- clean MgO(100) surface, surface Mg atom (bonded to 5 O, and to F of the adsorbate; level with the adsorbate-free surface's top heavy atom) beside intact adsorbed XeF2, coverage 0.71 per nm²: PBEsol ΔSCF on r²SCAN+rVV10 geometries (remark: its lab check passed, but had no case like this; at best metastable, as a reacted form is lower) ΔBE(Mg 2p3/2) vs. the substrate peak 0.55 eV